Calculated properties

crystal; case; method; remark; energy relative to the polar form [meV per 5-atom cell]
monolayer GaInS₂Se in the α-In₂Se₃ structure (bottom to top: S-Ga-Se-In-S); ref. polar phase with the 4-coordinated metal on the bottom, AbCaB stacking with both metals 6-coordinated and the central anion centred, fully relaxed lattice; DFT (r2SCAN); not checked against measurements; 377.21